PET-OMat-S (machine-learned potential) gives FeAsO₄ (No. 109) a lowest optical phonon at the zone centre (negative if imaginary) of 111.2 cm⁻¹.